First-principles data

Calculations on tetragonal Co2CrS4 [P-42m] with rVV10 yield a net magnetic moment of 0.26 μB per atom.
With DFT (r2SCAN), we obtain for tetragonal Au3Mn2 [I4/mmm] (remark: not the ground state) a net magnetic moment of 1.72 μB per atom.
Calculations on cubic Fe2InGe [Fm-3m] with DFT (PBEsol) (remark: not the ground state) yield a net magnetic moment of 0.76 μB per atom.
Calculations on tetragonal MnFeGa2 [P4/mmm] with MS-PBEl yield a net magnetic moment of 1.15 μB per atom.
Calculations on trigonal TiW2Mo2C5 [P3m1] with OFR2 yield a net magnetic moment of 0.06 μB per atom.
With DFT (PBEsol), we obtain for VPd3 [Pm-3m] (+0.75% uniaxial strain along [111]) (remark: not the ground state; doubtful) a net magnetic moment of 0.30 μB per atom.
With PBEsol+SOC, we obtain for rhombohedral KErS2 [R-3m] (remark: not the ground state) a net magnetic moment of 0.71 μB per atom.
With hybrid DFT (HSE06), we obtain for orthorhombic Ag2NiSnS4 [Fmm2] a net magnetic moment of 0.00 μB per atom.